[DFT-r2SCAN] Nb5TaC3N3 (space group P3m1): energy of formation = -0.97 eV per atom
[DFT-PBEsol] CdSrICl3 (space group R3m): energy of formation = -1.60 eV per atom
[DFT-HSE06] Li4BaSb2 (space group R-3m): energy of formation = -0.91 eV per atom
[optB88-vdW] TiAg2Au (space group I4/mmm) (remark: doubtful: it includes the strain energy of another functional's geometry): energy of formation = -0.04 eV per atom
[optB86b-vdW] Ag2HgSnSe4 (space group I-42m): energy of formation = -0.17 eV per atom
[DFT-r2SCAN] BaAu3Ga (space group I4mm): energy of formation = -0.62 eV per atom
[PET-OMat-S (machine-learned potential)] Li6AsSb (space group P-6m2): energy of formation = -0.66 eV per atom
[DFT-r2SCAN] BaSrCa2N8 (space group P2): energy of formation = -0.60 eV per atom
[rMS-RPBEl] LiCa2AsO (space group P4/mmm): energy of formation = -1.71 eV per atom
[MACE-MPA-0 (machine-learned potential)] Sr2IrZnC (space group P4/mmm): energy of formation = -0.20 eV per atom
[DFT (LDA)] Ba2Cu3O5 (space group Cmmm): energy of formation = -1.75 eV per atom
[BEEF-vdW] Lu2NbVO8 (space group I-4): energy of formation = -3.11 eV per atom
[DFT-HSE06] Ti2VC (space group P63/mmc): energy of formation = -0.39 eV per atom
[DFT-PBEsol] MoPt2Au2 (space group P-3m1): energy of formation = -0.09 eV per atom
[HSE06+D3(BJ)] Cu2PbCl6 (space group R3): energy of formation = -0.70 eV per atom
[rev-vdW-DF2] Zr3Se4Te2 (space group P-3m1): energy of formation = -1.21 eV per atom
[DFT-PBEsol] TaNbN (space group P-3m1): energy of formation = -0.95 eV per atom
[SevenNet-0 (machine-learned potential)] Mg2CdHgSe4 (space group I-4): energy of formation = -0.82 eV per atom
[DFT (LDA)] CaZn2O3 (space group Immm): energy of formation = -2.18 eV per atom
[WC] CsRb2KI4 (space group Cmmm): energy of formation = -1.66 eV per atom
[DFT-PBEsol] Hf2TeSe3 (space group Cm) (remark: doubtful: it includes the strain energy of another functional's geometry): energy of formation = -1.19 eV per atom
[PET-MAD-S 1.6 (machine-learned potential)] La4CSeS2 (space group P2/m): energy of formation = -1.87 eV per atom
[DFT-r2SCAN] Cu2Sn (space group P-3m1): energy of formation = 0.21 eV per atom
[SevenNet-0 (machine-learned potential)] ZnAl3 (space group I4/mmm): energy of formation = 0.02 eV per atom